Simulation summary

We ran optB86b-vdW on a film, in (100) orientation, of In₃Zn₂ (around 11 Å in thickness) and found that its density of states within about 0.2 eV of the Fermi energy is 0.451 states/eV per atom. We ran r2SCAN meta-GGA on a (100)-oriented BiPt₂Y₂ surface [P4/mbm, tetragonal] (thickness t = 3.9 Å) and found that its density of states within about 0.2 eV of the Fermi energy is 0.210 states/eV per atom. We ran HISS+SOC on a (100)-oriented Al₂Ta₃ surface [P4/mbm, tetragonal] (thickness t = 13.8 Å) and found that its density of states within about 0.2 eV of the Fermi energy is 0.387 states/eV per atom. When a (100)-oriented TaZr₄C₄ surface [I4/m, tetragonal] (thickness t = 14.5 Å) is calculated with HISS, the density of states within about 0.2 eV of the Fermi energy is 0.355 states/eV per atom. We ran DFT-LDA on a (101̄1)-oriented Ag₆Pt₇ surface [R3̄m, rhombohedral] (thickness t = 13.5 Å) and found that its density of states within about 0.2 eV of the Fermi energy is 0.599 states/eV per atom. We ran rMS-RPBEl on AlAg [P4/mmm, tetragonal] and found that its density of states within about 0.2 eV of the Fermi energy is 0.336 states/eV per atom. We ran DFT (PBEsol) on the (10-10) surface of Hf4In2BN [P-3m1] (8.6 Å film) and found that its density of states within about 0.2 eV of the Fermi energy is 0.582 states/eV per atom. We ran optPBE-vdW on a (101̄1)-oriented D019 Fe₃Ge surface (thickness t = 6.0 Å) and found that its density of states within about 0.2 eV of the Fermi energy is 1.049 states/eV per atom, its spin polarisation in the vicinity of the Fermi level is -25.12 % and its largest atomic spin magnetic moment is 2.359 Bohr magnetons. We ran r2SCAN meta-GGA on a (101̄1)-oriented CrV₄ surface [R3̄m, rhombohedral] (thickness t = 10.3 Å) and found that its density of states within about 0.2 eV of the Fermi energy is 1.195 states/eV per atom. We ran WC on a (010)-oriented AuPdCa₂ surface [P2₁/m, monoclinic] (thickness t = 6.7 Å) and found that its density of states within about 0.2 eV of the Fermi energy is 0.560 states/eV per atom. When a (100)-oriented FeZr₃ surface [Cmcm, orthorhombic] (thickness t = 8.1 Å) is calculated with r²SCAN+rVV10, the density of states within about 0.2 eV of the Fermi energy is 0.948 states/eV per atom, the spin polarisation in the vicinity of the Fermi level is -8.27 % and the largest atomic spin magnetic moment is 2.636 Bohr magnetons. We ran DFT (PBEsol) on the (100) surface of RhGa3 [P42/mnm] (16.2 Å film) and found that its density of states within about 0.2 eV of the Fermi energy is 0.350 states/eV per atom. We ran DFT (PBEsol) on the (11-20) surface of TiPdGe [P-6m2] (6.4 Å film) and found that its density of states within about 0.2 eV of the Fermi energy is 0.860 states/eV per atom. We ran WC on a (110)-oriented Bi₂InY surface [P4/mmm, tetragonal] (thickness t = 11.8 Å) and found that its density of states within about 0.2 eV of the Fermi energy is 0.582 states/eV per atom. When Ti₃SiO [Cmcm, orthorhombic] is calculated with BEEF-vdW, the density of states within about 0.2 eV of the Fermi energy is 0.454 states/eV per atom. When Nb₃TiC₂As₂ [P3m1, trigonal] is calculated with OFR2, the density of states within about 0.2 eV of the Fermi energy is 0.283 states/eV per atom. We ran HSE06 hybrid DFT on SnMnS₄ [P2/m, monoclinic] and found that its density of states within about 0.2 eV of the Fermi energy is 0.041 states/eV per atom, its spin polarisation in the vicinity of the Fermi level is 36.48 % and its largest atomic spin magnetic moment is 3.584 Bohr magnetons. We ran DFT (PBEsol) on a (001)-oriented Au₆Pd₂Cr surface [C2/m, monoclinic] (thickness t = 12.1 Å) (remark: not the ground state) and found that its density of states within about 0.2 eV of the Fermi energy is 0.546 states/eV per atom, its spin polarisation in the vicinity of the Fermi level is 39.46 % and its largest atomic spin magnetic moment is 3.369 Bohr magnetons. We ran HSE12s on a (001)-oriented NiPt₃Ta surface [C2/c, monoclinic] (thickness t = 8.9 Å) and found that its density of states within about 0.2 eV of the Fermi energy is 0.669 states/eV per atom. When a (110)-oriented Al₃Ni₂Pd surface [P4/mmm, tetragonal] (thickness t = 8.2 Å) is calculated with r²SCAN+rVV10 (remark: doubtful), the density of states within about 0.2 eV of the Fermi energy is 0.430 states/eV per atom. When a (110)-oriented NiIrTiSc surface [F4̄3m, cubic] (thickness t = 10.9 Å) is calculated with r2SCAN meta-GGA, the density of states within about 0.2 eV of the Fermi energy is 0.737 states/eV per atom. We ran HSE06 hybrid DFT on a film, in (101̄0) orientation, of Ga₂InNi₂ (thickness ≈ 11 Å, indices referred to the ordered cell, Al substituted for the outermost Ga) and found that its density of states within about 0.2 eV of the Fermi energy is 0.354 states/eV per atom. When a (001)-oriented Rh₄Ru surface [I4/m, tetragonal] (thickness t = 5.7 Å) is calculated with rVV10, the density of states within about 0.2 eV of the Fermi energy is 1.515 states/eV per atom. We ran HSE06 hybrid DFT on a (110)-oriented Zn₂PtCo surface [Fm3̄m, cubic] (thickness t = 6.2 Å) and found that its density of states within about 0.2 eV of the Fermi energy is 0.300 states/eV per atom and its largest atomic spin magnetic moment is 1.953 Bohr magnetons. We ran DFT-LDA on IrAl3 [Cmcm] and found that its density of states within about 0.2 eV of the Fermi energy is 0.223 states/eV per atom. When a (100)-oriented Zn₂Au₂Sr surface [I4/mmm, tetragonal] (thickness t = 6.3 Å) is calculated with optB86b-vdW (remark: doubtful), the density of states within about 0.2 eV of the Fermi energy is 0.381 states/eV per atom. We ran HSE06 hybrid DFT on BaPd2Sb2 [P4/nmm] and found that its density of states within about 0.2 eV of the Fermi energy is 0.428 states/eV per atom. We ran r2SCAN meta-GGA on a (100)-oriented Pd₂Pt₄V surface [C2/m, monoclinic] (thickness t = 8.6 Å) and found that its density of states within about 0.2 eV of the Fermi energy is 1.110 states/eV per atom. When Co₃FeGe [Cmcm, orthorhombic] is calculated with HSE03, the density of states within about 0.2 eV of the Fermi energy is 0.227 states/eV per atom, the spin polarisation in the vicinity of the Fermi level is 12.43 % and the largest atomic spin magnetic moment is 3.199 Bohr magnetons. We ran HSEsol on a (100)-oriented Ni₃Ta₂ surface [P4/nmm, tetragonal] (thickness t = 7.8 Å) and found that its density of states within about 0.2 eV of the Fermi energy is 0.589 states/eV per atom. When a (110)-oriented W₃VTa₂ surface [P4/mmm, tetragonal] (thickness t = 8.9 Å) is calculated with HSE12s, the density of states within about 0.2 eV of the Fermi energy is 0.754 states/eV per atom. When Pt₈Te [I4/mmm, tetragonal] is calculated with HSE06 hybrid DFT, the density of states within about 0.2 eV of the Fermi energy is 0.714 states/eV per atom.